KNaNbOF5 (space group P4/nmm), neutral Na vacancy, 36-atom cell | r2SCAN | total magnetic moment per cell: 1 μB | highest spin magnetic moment among all atomic sites: 0.283 μB
LiMnSb (space group P4/nmm), neutral Sb-on-Mn antisite, 24-atom cell | r2SCAN | total magnetic moment per cell: 4 μB | highest spin magnetic moment among all atomic sites: 4.339 μB
Y3ScIn4N8 (space group Cm), In-site Cd (CdIn) (site 3 of 4), site fraction 1/8 | r²SCAN+rVV10 | total magnetic moment per cell: 0.938 μB | highest spin magnetic moment among all atomic sites: 0.151 μB
VPt9Pd2 (space group P4/mmm), Au substituting for Pt (site 4 of 4), 1 in 36 | r2SCAN (remark: doubtful) | total magnetic moment per cell: 3.004 μB
In2Ga4N5As (space group P3), neutral N vacancy (VN) (next to 4 Ga), simulation box of 36 atoms | PBEsol (remark: doubtful) | total magnetic moment per cell: 0.346 μB | highest spin magnetic moment among all atomic sites: 0.012 μB
Ba2Mn2As2O (space group C2/m), O-site F (FO), site fraction 1/4 | r²SCAN+rVV10 (remark: doubtful) | total magnetic moment per cell: 0.001 μB | highest spin magnetic moment among all atomic sites: 3.998 μB
MgZnSi2P4 (space group I-4), P-site Sn (SnP), site fraction 1/16 | PBEsol (remark: doubtful) | total magnetic moment per cell: 0.110 μB | highest spin magnetic moment among all atomic sites: 0.020 μB
scheelite-type YVO4 (space group I4_1/a), Y-site Te (Te_Y), site fraction 1/4 | r2SCAN | total magnetic moment per cell: 1 μB | highest spin magnetic moment among all atomic sites: 0.762 μB
K2MnI5 (space group I4mm), neutral K vacancy (VK), simulation box of 32 atoms | r2SCAN | total magnetic moment per cell: 15 μB | highest spin magnetic moment among all atomic sites: 4.083 μB
Cr2MnZnF8 (space group C2/m), neutral F vacancy (next to 1 Cr and 1 Mn), 24-atom cell | r²SCAN+rVV10 (remark: not the ground state) | total magnetic moment per cell: 25 μB | highest spin magnetic moment among all atomic sites: 4.371 μB
UNI, neutral N vacancy in a sheet, 24-atom cell | r2SCAN | total magnetic moment per cell: 19 μB | highest spin magnetic moment among all atomic sites: 1.888 μB
Sc2Bi3SbTe9 (space group Cm), Bi-site Zr (ZrBi) (site 1 of 3), 16.7% Zr-doped | LDA (remark: doubtful) | total magnetic moment per cell: 0.002 μB | highest spin magnetic moment among all atomic sites: 0.000 μB
Ba2AuO2Cl (space group R-3m), neutral Au vacancy (VAu), simulation box of 42 atoms | r2SCAN | total magnetic moment per cell: 1 μB | highest spin magnetic moment among all atomic sites: 0.066 μB
VSe (space group Cmcm), vanadium-site Mo (Mo_V), site fraction 1/16 | HLE16 (remark: doubtful: the moment doesn't fit the electron count, so bands are partly filled on this k-mesh) | total magnetic moment per cell: 0.596 μB | highest spin magnetic moment among all atomic sites: 3.020 μB
K3NbSeTe3 (space group R3m), neutral Te vacancy (VTe), simulation box of 32 atoms | LDA | total magnetic moment per cell: 1.944 μB | highest spin magnetic moment among all atomic sites: 1.515 μB
MoCoGa (space group F-43m), Co-site Mn (MnCo), site fraction 1/8 | LDA (remark: doubtful: the moment doesn't fit the electron count, so bands are partly filled on this k-mesh) | total magnetic moment per cell: 0.518 μB | highest spin magnetic moment among all atomic sites: 0.289 μB
CaF2 (space group Fm-3m), Ru substituting for Ca, 1 in 8 | r2SCAN | total magnetic moment per cell: 4 μB | highest spin magnetic moment among all atomic sites: 3.319 μB
chalcopyrite AgInS2 (space group I-42d), W substituting for In, 1 in 8 | PBEsol (remark: doubtful: the cell isn't fully relaxed) | total magnetic moment per cell: 1.059 μB | highest spin magnetic moment among all atomic sites: 0.434 μB
BaSrAl4O8 (space group Imm2), neutral H at an interstitial site (H_i), simulation box of 28 atoms | AM05 | total magnetic moment per cell: 0.958 μB | highest spin magnetic moment among all atomic sites: 0.115 μB
SrBi2O4 (space group C2/m), Bi-site Pd (PdBi) (site 2 of 2), site fraction 1/8 | rVV10 | total magnetic moment per cell: 1 μB | highest spin magnetic moment among all atomic sites: 0.371 μB
IrO2 (space group P4_2/mnm), Ir-site Re (ReIr), site fraction 1/8 | vdW-DF2 (remark: doubtful) | total magnetic moment per cell: 0.205 μB
Lu2TiSiO7 (space group Cm), O-site N (NO) (site 3 of 5), site fraction 1/21 | r2SCAN | total magnetic moment per cell: 1 μB | highest spin magnetic moment among all atomic sites: 0.561 μB
CdI2-type SiS2 (space group P-3m1), V substituting for Si, 1 in 9 | PBEsol+SOC | total magnetic moment per cell: 0.999 μB | highest spin magnetic moment among all atomic sites: 0.943 μB | maximum on-site orbital magnetic moment (absolute value): 0.066 μB
K3PtH5 (space group P4/mbm), Pt-site Au (AuPt), site fraction 1/4 | PBEsol | total magnetic moment per cell: 1 μB | highest spin magnetic moment among all atomic sites: 0.084 μB